compound	case	functional	remark	E_pot − E_pot(slab at rest, projectile at ∞) [eV]
clean (110)-oriented tungsten surface	one impact of a neutral 25 eV Xe atom, normal impact on a slab at 0 K, aimed 0.1 Å away from the topmost W, with a top W atom 0.10 Å off the incident axis and another W, 2.1 Å deep, 1.48 Å off it, taken when the force acting on the projectile is strongest	r²SCAN+rVV10 on r²SCAN geometries	not checked against measurements; one trajectory, not a mean	15.80
Si(111)-H (one H per top Si atom) with F substituted for H at 5.2 nm⁻²	one impact of a neutral 50 eV Ar atom, 0° incidence (along the normal), aimed 0.1 Å from the top Si atom, passing an H 1.5 Å above the top at 0.10 Å and an Si at the top at 0.10 Å, slab temperature 0 K, at the time the force on the projectile peaks	r²SCAN+rVV10 on r²SCAN geometries	not checked against measurements; one trajectory, not a mean	12.25
β-Si3N4(0001) with 6.0 F and 6.0 NH per nm²	one impact of a neutral 25 eV Ar atom, incident along the normal, aimed at a point 0.1 Å from the highest Si atom, on a line that passes 0.93 Å from F 1.1 Å above the top and 0.10 Å from Si 0.1 Å below the top, slab at 0 K, at the moment of the greatest force on the projectile	PBEsol on r²SCAN geometries	not checked against measurements; one trajectory, not a mean	6.40
bare Ge(100), with buckled dimers (p(2×2))	one impact of a neutral 50 eV Ar atom, incident along the normal, aimed at a point 0.1 Å from the highest Ge atom, on a line that passes 0.10 Å from Ge at the top and 1.87 Å from Ge 1.6 Å below the top, slab at 0 K, at the moment of the greatest force on the projectile	r²SCAN+rVV10 on r²SCAN geometries	not checked against measurements; one trajectory, not a mean	31.13
bare (100)-oriented TiN surface	one impact of a neutral 25 eV Ar atom, incidence along the surface normal, lateral distance 0.63 Å to an N at the top and 1.49 Å to a Ti 0.2 Å below the top, slab temperature 0 K, at peak projectile force	PBEsol on r²SCAN geometries	not checked against measurements; one trajectory, not a mean	13.81
monolayer WSe2	one impact of a neutral 35 eV Ar atom, normal-incidence trajectory aimed 0.1 Å off the highest atom (Se), 0.10 Å from Se at the top and 1.81 Å from W at depth 1.7 Å below the top, slab at 0 K, at the moment the force on the projectile is greatest	r²SCAN+rVV10 on r²SCAN geometries	not checked against measurements; one trajectory, not a mean	23.42
amorphous Al2O3 (bare surface)	one impact of a neutral 15 eV Ar atom, incident along the normal, aimed at a point 0.1 Å from the highest Al atom, on a line that passes 0.10 Å from Al 0.5 Å below the top and 1.69 Å from O at the top, slab at 0 K, at the moment of the greatest force on the projectile	r2SCAN meta-GGA	not checked against measurements; one trajectory, not a mean; a learned potential made the glass	8.42
clean (0001)-oriented ruthenium surface	one impact of a neutral 50 eV Ar atom, incident along the surface normal, impact point 0.1 Å from the centre of the widest gap among the topmost atoms, path 1.46 Å from one top Ru and 1.58 Å from another top Ru, substrate at 0 K, snapshot at maximum force on the projectile	RPBE on r²SCAN geometries	not checked against measurements; one trajectory, not a mean	26.75